Computed values

Calculations on Al2AmCmO6 in Imm2 with DFT (r2SCAN) yield a Cm 6d orbital occupancy per atom of 1.2, an ε_6d − E_VBM (Cm, occupied states) of -4.65 eV, a Cm 5f orbital occupancy per atom of 7.1, an ε_5f − E_VBM (Cm, occupied states) of -2.34 eV, an occupation n_2p per O atom of 5.0 and a normalized first moment of the occupied O 2p projected density of states about the VBM of -4.23 eV. Calculations on NbNi5Pt6 in Cmmm with DFT (r2SCAN) yield an unsigned on-site spin magnetic moment (Pt, w/ SOC) of 0.18 μ_B and a net spin moment μ_S from a spin-orbit calculation of 4.44 μB per formula unit. With r²SCAN+U, we obtain for FeGaF5 in C2/m an elastic constant C44 of 30.4 GPa, an elastic constant C55 of 86.2 GPa, an elastic constant C66 of 28.6 GPa, an elastic constant C15 of 5.5 GPa, an elastic constant C25 of -19.6 GPa and an elastic constant C35 of 0.3 GPa. Calculations on HfTi2Ni3PdAs4 in Pm with DFT (r2SCAN) yield a volume per atom of 15.4 Å^3/atom. With DFT (r2SCAN), we obtain for Hf2VFeAl2 in Amm2 a worst-axis resistivity scaling figure of merit ρ_0 × λ of 28.3 ×10⁻¹⁶ Ω m² and a charge-current spin polarization P_j of 30 %. With DFT (r2SCAN), we obtain for Ti4Rh3Pd2 in C2/m a volume per atom of 15.0 Å^3/atom. With r²SCAN+rVV10, we obtain for Cu2SO4 in Fddd an average atomic basin volume of copper from Bader analysis of 14.0 Å³, an average atomic basin volume of sulfur from Bader analysis of 3.5 Å³ and an average atomic basin volume of oxygen from Bader analysis of 13.3 Å³. With r²SCAN shifted to the HSE06 gap, we obtain for NaPtAlO4 in Imma an a-axis refractive index at 589 nm of 1.99, a refractive index at 589 nm for light polarized along b of 2.30 and a c-axis refractive index at 589 nm of 2.15. Calculations on LiTlHgS2 in C2/m with r²SCAN+rVV10 yield an electron DOS mass m_de of 0.48 m0, an effective density of states at the conduction band edge at room temperature of 8.4e+18 cm⁻³, a gap to the next-higher conduction band of 0.61 eV, a hole effective mass of 0.87 m0, a hole density-of-states effective mass of 1.5 m0 and an effective valence band density of states (300 K) of 4.4e+19 cm⁻³. With DFT (r2SCAN), we obtain for TiMn4Al in F-43m a volume scaling exponent of the magnetic moment of 2.28 and a bulk modulus B of 96.8 GPa. Calculations on CaRhSn2 in Cmcm with DFT (r2SCAN) yield an ε″ (interband, 3 eV) of 12 and an ε″ (interband, 5 eV) of 8.1. With hybrid DFT (HSE06), we obtain for vacancy-ordered double perovskite Tl2ZrCl6 a calculated band-gap energy of 4.52 eV. Calculations on Hf2TiNi2Pd2As4 in Pm with DFT (r2SCAN) yield a mean net atomic charge of Hf from Bader analysis of 1.71 e, a mean net atomic charge of Ti from Bader analysis of 1.43 e, a mean net atomic charge of Ni from Bader analysis of -0.17 e, a mean net atomic charge of Pd from Bader analysis of -0.52 e and a mean net atomic charge of As from Bader analysis of -0.87 e. Calculations on Ca2AgZn3 in Cm with DFT (r2SCAN) yield an elastic constant C46 of 8.2 GPa. Calculations on Ba2GaWO6 in R-3m with r²SCAN+U yield an occupation n_5p per Ba atom of 5.9, a normalized first moment of the occupied Ba 5p projected density of states about the VBM of -12.80 eV, an occupation n_4s per Ga atom of 0.5, a normalized first moment of the occupied Ga 4s projected density of states about the VBM of -8.31 eV, an occupation n_4p per Ga atom of 0.7 and a normalized first moment of the occupied Ga 4p projected density of states about the VBM of -5.99 eV. With DFT (r2SCAN), we obtain for CaY2Al9 in R-3m a g(E_F) of 0.37 per eV per atom. Calculations on Ni3Ru2Ir4 in C2/m with DFT (r2SCAN) yield a reflectivity (450 nm) of 74 %, a reflectivity (550 nm) of 76 %, a reflectivity (633 nm) of 77 % and a reflectivity (650 nm) of 77 %. Calculations on PrPdGa in Pnma with DFT (r2SCAN) yield an occupation n_5d per Pr atom of 2.2, an occupied Pr 5d band center relative to the Fermi level of -2.36 eV, an occupation n_4d per Pd atom of 9.2, an occupied Pd 4d band center relative to the Fermi level of -3.44 eV, an occupation n_4s per Ga atom of 1.2 and an occupied Ga 4s band center relative to the Fermi level of -6.46 eV. Calculations on Ta2MoCr in P4/mmm with DFT (r2SCAN) yield a Drude plasma frequency of 5.89 eV, an rms Fermi velocity ⟨v_F²⟩^(1/2) of 4.89 ×10⁵ m/s, a resistivity–mean free path product (ρλ) of 7.66 ×10⁻¹⁶ Ω m², a minimum unscreened plasma frequency of 4.44 eV, a maximum Drude plasma frequency of 6.50 eV and a ρλ product along the best axis of 6.25 ×10⁻¹⁶ Ω m². With DFT (r2SCAN), we obtain for LaCm3(PO4)4 in Cm an average atomic basin volume of lanthanum from Bader analysis of 17.3 Å³, a mean atomic basin volume of curium from Bader analysis of 16.5 Å³, an average atomic basin volume of phosphorus from Bader analysis of 2.8 Å³ and an average atomic basin volume of oxygen from Bader analysis of 14.9 Å³. With DFT (r2SCAN), we obtain for CaZn2GaAl in Imm2 an ε″ (interband, 0.5 eV) of 26, an ε″ (interband, 0.75 eV) of 20, an ε″ (interband, 1 eV) of 15, an ε″ (interband, 1.25 eV) of 12, an ε″ (interband, 1.5 eV) of 12 and an ε″ (interband, 2 eV) of 22. Calculations on Na2FeGeF6 in P1 with r²SCAN+U shifted to the HSE06 gap yield a zero-frequency electronic refractive index of 1.60, a clamped-ion dielectric permittivity ε(∞) of 2.55, an optical constant n at 589 nm of 1.63, a birefringence in the long-wavelength limit of 0.007, a birefringence (λ = 589 nm) of 0.010 and an Abbe's number of 28. Calculations on Sr2CuIO6 in I4/m with DFT (r2SCAN) yield a volume per atom of 12.9 Å^3/atom. Calculations on Nb2MoO8 in P1 with hybrid DFT (HSE06) yield a calculated band-gap energy of 3.30 eV.